Calculated properties

| Formula | Symmetry | Case | Functional | Remark | Result |
|---|---|---|---|---|---|
| antipolar orthorhombic Pbca HfO<sub>2</sub> with an indium cation fraction of 18.8% and a compensating oxygen-vacancy concentration of 4.69% of O sites | - | stress-free, one quasi-random Hf26In6O61 cell | HSE06 on r²SCAN+rVV10 geometries | not checked against measurements | ΔE vs. Pca2_1 0.7 meV per formula unit |
| an O vacancy near the interface of amorphous SiO2 on amorphous InGaZnO4 | - | 4.3 Å into the amorphous SiO2 from interface 2, at a site bonded to 2 Si | HSE06 hybrid DFT | one site in one model; one charge is only metastable; includes a wider rearrangement of the stack; not converged with the cell's size; this method missed its lab check; includes rebonding | total mass-weighted displacement, +2/0 24.9 amu^½ Å |
| amorphous indium-gallium oxide (2:1 In:Ga) | - | O atom (bonded to 3 In and 1 Ga; 3.02 Å from the defect) at interstitial H (charge -1; as H on metal; nearest metals In at 1.9 Å, In at 2.0 Å, In at 2.4 Å, Ga at 2.7 Å and Ga at 3.2 Å) | HSE06 on r²SCAN geometries | such values missed their lab check; a learned potential made the glass; usually not the lowest form at this charge | ¹⁷O quadrupolar coupling constant C_Q 2.66 MHz |
| molybdenum interstitial in amorphous Zr<sub>2</sub>Al<sub>2</sub>O<sub>7</sub> | - | charge +3, mean over cells' lowest sites | r2SCAN meta-GGA | a learned potential made the glass | Bader partial charge of molybdenum 1.95 e; net spin moment 3 μB |
| t-HfO<sub>2</sub> (101) slab in vacuum (P42/nmc, 6 cation layers) | - | indexed on a 3.6 × 3.6 × 5.2 Å cell, bare, doped with 1 La for Hf and 1 F for O per 45 Å² cell, dopants in the second cation layer | PBEsol on r²SCAN+rVV10 geometries | the same calculation in r2SCAN+rVV10 missed its lab check; the doped film is only metastable; the doped film is only metastable with the dopants in the middle | E<sub>seg</sub> vs. slab center (negative favors segregation) -0.510 eV per La |
| Σ3 (112)[1-10] symmetric tilt CSL boundary in CsCl-type IrAl with Al substituted by Cl | - | one solute atom per 0.88 nm² | r2SCAN meta-GGA | not checked against measurements | Rice-Wang ΔW<sub>sep</sub> per solute, most favorable free-surface site on either side of the fracture (< 0 embrittling) -4.22 eV; Δ(2γ_int), solute at its most stable site on either fracture surface -0.77 J/m2; energy to transfer the solute from a substitutional site in bulk IrAl to its most stable site on either fracture surface -5.56 eV |
| gaseous PH(SiH3) | - | name: hydrido(silyl)phosphorus | ωB97M-V//ωB97X-D3(BJ) | - | cation relaxation energy (E<sub>rearranged</sub> − E<sub>neutral</sub> geometry) -1.66 eV; energy of the relaxed anion relative to the anion at the neutral geometry -0.15 eV |
| Rh(cyclo[CCHCHCHCH])(C<sub>2</sub>H<sub>4</sub>)<sub>2</sub>* on the Rh(111) surface | - | - | r²SCAN+rVV10//rev-vdW-DF2 | the same calculation in rev-vdW-DF2 missed its lab check; the slab's lower magnetic state isn't used | formation energy relative to Rh(s), CH<sub>4</sub>(g) and H<sub>2</sub>(g) 8.42 eV |
| an isolated pair of neutral F and Sb atoms | - | lowest electronic state found, relative to the separate atoms | scalar-relativistic Hartree-Fock | not checked against measurements | interaction potential at an internuclear distance of 1.8 Å -2.088 eV |
| ZrO<sub>2</sub> | Pca2<sub>1</sub> | Hf<sub>Zr</sub> | DD-RSH-CAM | - | shortest Hf–O separation, defect charge +2 2.00 angstrom; Hf off-site displacement, q = +2 0.30 angstrom; shortest Hf–O separation, defect charge 0 2.04 angstrom; Hf off-site displacement, q = 0 0.01 angstrom |
| clean (2 × 1) Si(001) surface | - | band of the scissor of AsH2 bonded to Si (one mode per cell) at the reacting site after the step AsH3(g) → AsH2* + H* (at the two atoms of one dimer (bare Si and bare Si)), 2.4 nm² cell | DFT (PBEsol) | not checked against measurements; the product may have lower forms | surface-normal component of the infrared intensity per cell 0.3 km/mol |
| one W atom on free-standing monolayer 1H-MoSe2 with two Se vacancies, one in each face and as close as they can be | - | - | HSE06+rVV10 on r²SCAN+rVV10 geometries | the same calculation in r2SCAN+rVV10 missed its lab check | binding strength at the deepest site, measured from the isolated atom (positive if bound) 5.78 eV; E<sub>TS</sub> (through-sheet penetration, free atom = 0) -3.50 eV; energy at the global minimum site vs. adatom on the pristine sheet -4.21 eV; ΔE<sub>TS</sub> for passing through the sheet (ref. adatom on pristine sheet) -1.94 eV |